compound & case & functional & remark & solute segregation energy to the energetically preferred site from a substitutional site in bulk CoSi2 (negative if bound) [eV] \\
\hline
Cu substituting for Co at the Σ11 (113)[1-10] symmetric tilt grain boundary in fluorite CoSi2 & one solute atom per 0.94 nm² & PBEsol & not checked against measurements & -0.04 \\